DFT results

Q: What does r2SCAN on HSE06 geometries give for the Zn<sub>Ga</sub>–Si<sub>As</sub> complex in zinc-blende GaAs (charge -1, spin 1/2, about C3v symmetry, nucleus: Si with 3 Ga at 2.38 Å and 1 Zn at 2.55 Å, part of the defect and with the most spin) (remark: the isotropic part lacks core polarization)?
A: The isotropic part of the ²⁹Si hyperfine tensor is -58.5 MHz and the ²⁹Si dipolar hyperfine coupling T (A∥ = a<sub>iso</sub> + 2T) is -43.6 MHz.

Q: What does DD-PBE0 on HSE06 geometries give for the C<sub>Si</sub>–B<sub>Si</sub> complex in 3C-SiC in F-43m, no. 216 (3C polytype, charge 0, spin 1/2, about Cs symmetry, nucleus: Si with 4 C at 1.88 to 1.92 Å, 4.32 Å from the atom with the most spin) (remark: the isotropic part lacks core polarization)?
A: The isotropic part of the ²⁹Si hyperfine tensor is -11.3 MHz and the ²⁹Si dipolar hyperfine coupling T (A∥ = a<sub>iso</sub> + 2T) is -1.93 MHz.

Task: estimate the r2SCAN on HSE06 geometries result for the V<sub>Si</sub>–Bi<sub>Si</sub> complex in c-Si (charge 0, spin 1/2, about Cs symmetry, nucleus: Si with 3 Si at 2.34 to 2.35 Å and 1 Bi at 2.71 Å, 4.52 Å from the atom with the most spin, mean of 2 alike) (remark: the ground state is unsure; may be spin-contaminated; the isotropic part lacks core polarization).
Answer: isotropic part of the ²⁹Si hyperfine tensor -50.9 MHz and ²⁹Si dipolar hyperfine coupling T (A∥ = a<sub>iso</sub> + 2T) -11.2 MHz

Task: estimate the PBEsol on HSE06 geometries result for the Si<sub>Hf</sub>–N<sub>O</sub> complex in HfSiO<sub>4</sub> in I4<sub>1</sub>/amd, no. 141 (charge -2, spin 1/2, about C1 symmetry, nucleus: Si with 1 N at 1.68 Å and 2 O at 1.77 to 1.79 Å, part of the defect and with the most spin) (remark: the isotropic part lacks core polarization).
Answer: isotropic part of the ²⁹Si hyperfine tensor -1978 MHz and ²⁹Si dipolar hyperfine coupling T (A∥ = a<sub>iso</sub> + 2T) -53.5 MHz